First-principles data

We ran hybrid DFT (HSE06) on a substitutional zinc impurity at the nickel site in Ni3Pb2S2 [R-3m] (1 in 12) (remark: doubtful: it includes the strain energy of another functional's geometry) and found that its substitutional energy is 0.82 eV.
We ran DFT (PBEsol) on the (110) surface of VNi5 [C2/m] (9.4 Å film) and found that its mean density of states in a window of roughly ±0.2 eV centred on EF is 1.078 states/eV per atom.
When the (010) surface of CrRu5 [Cm] (4.0 Å film) is calculated with DFT (r2SCAN), the calculated band-gap energy is 0.00 eV.
When a substitutional aluminum impurity at the silicon site in Cu2SiO3 [Cmc2_1] (1 in 6) is calculated with DFT (r2SCAN), the lattice parameter along the a axis is 10.73 Å, the lattice parameter b is 5.357 Å, the lattice constant c is 5.047 Å, the average nearest-neighbor distance at the 4-coordinate dopant site is 1.755 Å and the atomic volume change ΔΩ/Ω0 is 1.385 %.
We ran r2SCAN+SOC on Zr substituting for Sr (13-fold site) in BaSr3Zn2 [P4mm] (1 in 12) and found that its substitutional energy is 1.21 eV.
We ran DFT (LDA) on the (100) surface of Al5P2As3 [C2] (13.3 Å film) and found that its E_vac − E_CBM is 4.57 eV.
We ran HSE12s on a (110) film of TiNb (about 10 Å thick, with Ta for the outermost Nb) and found that its calculated band-gap energy is 0.00 eV.
When a neutral cesium-site vacancy in CsCu4S3 [P4/mmm] (32-atom cell, from the pure elements) is calculated with DFT (r2SCAN), the ΔEf is 2.55 eV.